According to PBEsol, TaY$_{3}$O$_{7}$ [C222$_{1}$] has a direction-averaged hole mass m$_{h}$ (harmonic mean) of 1.843 m₀.

At the LDA level, AgRb$_{2}$Sb [Cmcm] (+1.6% equibiaxial strain in (100)) shows a direction-averaged hole mass m$_{h}$ (harmonic mean) of 1.737 m₀.

According to PBE, Bi$_{2}$Sr$_{3}$O$_{8}$ [R$\bar{3}$m] (remark: doubtful) has a direction-averaged hole mass m$_{h}$ (harmonic mean) of 1.036 m₀.

At the LDA level, Mg2Cd3STe4 [Cm] (remark: doubtful) shows a direction-averaged hole mass m$_{h}$ (harmonic mean) of 0.250 m₀.